DFT results

Nb(CH$_3$)$_2$(ads) → Nb(CH$_2$)(CH$_3$)(ads) + H(ads) on Si-terminated NbSi$_2$(10$\bar{1}$2) | optB88-vdW//rev-vdW-DF2 (remark: the same calculation in rev-vdW-DF2 missed its lab check; a bond is so stretched that an adsorbate may be little more than its pieces) | activation barrier relative to the adsorbed reactant 0.91 eV
reaction Mo(NH2)* → Mo* + NH2* on Mo/N-terminated β-Mo2N(001) | RPBE//rev-vdW-DF2 | activation barrier relative to the adsorbed reactant 0.79 eV
splitting of HCOOH* into co-products HCO* and OH* on the (10$\bar{1}$1) face of ruthenium | r²SCAN+rVV10//rev-vdW-DF2 (remark: the same calculation in rev-vdW-DF2 missed its lab check) | activation barrier relative to the adsorbed reactant 0.30 eV | E$_{TS}$ − E(gas-phase reactant) -1.06 eV
reaction Ru(cyclo[CCHCHCHCHCH])(chd)* → Ru(chd)* + cyclo[CCHCHCHCHCH]* on Ru/Si-terminated CsCl-type RuSi(110), chd: 1,3-cyclohexadiene | RPBE//rev-vdW-DF2 | activation barrier relative to the adsorbed reactant 0.56 eV